Ge substituting for Rh at the Σ3 (111)[1-10] symmetric tilt grain boundary in CsCl-type RhAl (one solute atom per 0.61 nm²) was studied in DFT (PBEsol) (remark: not checked against measurements; the fracture surfaces are metastable), where its Rice-Wang change in the work of separation per solute atom (negative if embrittling) (solute at its most stable site on either fracture surface) equals -1.57 eV.
Within rev-vdW-DF2, Ta at the coincidence interface of Mo(110) with two sheets of graphene (one solute atom per 1.12 nm², matched at 16:22 surface cells, rotated by 6.2°, graphene strained by -0.1% and -2.6%) (remark: the same calculation in r2SCAN missed its lab check; an idealized interface, with no sites tried inside the graphene) is found to have a Rice-Wang change in the work of separation per solute atom (negative if embrittling) (solute on the Mo fracture surface) of 0.10 eV.
Si substituting for Ti at the Σ5 (310)[001] symmetric tilt grain boundary in rock-salt TiN (one solute atom per 0.57 nm²) was studied in DFT (PBEsol) (remark: not checked against measurements), where its Rice-Wang change in the work of separation per solute atom (negative if embrittling) (solute left where the cleavage finds it) equals 0.85 eV.
Within RPBE, Ni_Al at the (112)[1-10] symmetric tilt grain boundary in θ-CuAl2 (one solute atom per 0.83 nm²) (remark: not checked against measurements; the fracture surfaces are metastable) is found to have a Rice-Wang change in the work of separation per solute atom (negative if embrittling) (solute left where the cleavage finds it) of 0.35 eV.
W substituting for Al at the Σ11 (113)[1-10] symmetric tilt grain boundary in L12 Al3Sc (one solute atom per 1.11 nm²) was studied in DFT (r2SCAN) (remark: not checked against measurements), where its Rice-Wang change in the work of separation per solute atom (negative if embrittling) (solute at its most stable site on either fracture surface) equals 0.31 eV, its change in the work of separation per area (solute at its most stable site on either fracture surface) equals 0.04 J/m² and its free-surface segregation energy from a substitutional site in bulk Al3Sc (negative if bound) (solute at its most stable site on either fracture surface) equals 0.14 eV.
Within DFT (PBEsol), an Si-site Sb substitution at the coincidence interface joining tetragonal MoSi2(110) to TiN(001) (one solute atom per 1.06 nm², matched at 6:12 surface cells, rotated by 1.7°, TiN strained by 2.7% and -3.8%) (remark: the same calculation in r2SCAN missed its lab check; an idealized interface, with no sites tried inside the TiN) is found to have a Rice-Wang change in the work of separation per solute atom (negative if embrittling) (solute on the MoSi2 fracture surface) of -1.29 eV.
Br at the coincidence interface of Mo(001) with TiN(001) (one solute atom per 0.79 nm², matched at 8:9 surface cells, rotated by 45°, TiN strained by -0.7% and -0.7%) was studied in DFT (r2SCAN) (remark: this method missed its lab check; an idealized interface, with no sites tried inside the TiN), where its Rice-Wang change in the work of separation per solute atom (negative if embrittling) (solute on the Mo fracture surface) equals -3.90 eV and its change in the work of separation per area (solute on the Mo fracture surface) equals -0.79 J/m².
Mg segregating to the (21-31) twin boundary of hexagonal close-packed Ru (one solute atom per 0.93 nm²) was studied in RPBE (remark: only its sign in r2SCAN was checked against measurements), where its Rice-Wang change in the work of separation per solute atom (negative if embrittling) (solute at its most stable site on either fracture surface) equals -1.41 eV.
Within RPBE, Rh at the bcc Mo Σ13 (431)[-111] symmetric tilt boundary (one solute atom per 1.01 nm²) (remark: only its sign in r2SCAN was checked against measurements) is found to have a Rice-Wang change in the work of separation per solute atom (negative if embrittling) (solute at its most stable site on either fracture surface) of -0.35 eV.
ruthenium substituted for silicon at the (103)[010] symmetrical tilt grain boundary in C11b-structured MoSi2 (one solute atom per 0.99 nm²) was studied in DFT (PBEsol) (remark: not checked against measurements), where its Rice-Wang change in the work of separation per solute atom (negative if embrittling) (solute at its most stable site on either fracture surface) equals -0.25 eV.
Within RPBE, Fe solute at the CSL-matched Cu(111)‖Ru(0001) interface (one solute atom per 0.72 nm², matched at 13:12 surface cells, rotated by 16.1°, Ru strained by -2.7% and -2.7%) (remark: the same calculation in r2SCAN missed its lab check; an idealized interface, with no sites tried inside the Ru; the conductor would break within itself first) is found to have a Rice-Wang change in the work of separation per solute atom (negative if embrittling) (solute on the Ru fracture surface) of 0.45 eV.
Zr at the Cu(111)/B1-TaN(111) CSL interface (Ta termination) (one solute atom per 0.72 nm², matched at 13:9 surface cells, rotated by 13.9°, TaN strained by -2.3% and -2.3%) was studied in DFT (PBEsol) (remark: the same calculation in r2SCAN missed its lab check; an idealized interface, with no sites tried inside the TaN; the partner has distorted; the conductor would break within itself first), where its Rice-Wang change in the work of separation per solute atom (negative if embrittling) (solute on the Cu fracture surface) equals 0.06 eV.